Calculated properties

ZrTiN2 in R-3m, no. 166 by DFT-PBEsol → cell volume per atom 11 Å³ per atom
ScIn2AlO6 in R3, no. 146, neutral vacant indium site (Va_In) (site 1 of 2), 40-atom supercell by DFT-PBEsol → average displacement of first-nearest-neighbor atoms away from the defect site 0.191 Å, maximum change in position of a host atom 0.374 Å
Fe8Co4NiPd3 in Pmm2 by optB88-vdW → density of states N(E) averaged over approximately EF ± 0.4 eV 1.089 states/eV per atom, spin polarization near the Fermi level -38.16 %, largest single-site spin moment (m_max) 2.752 μ_B
(110) Rb2KScH6 surface in Fm-3m, no. 225, slab thickness = 13.0 Å by DFT-PBEsol → valence band maximum below the vacuum level 4.6 eV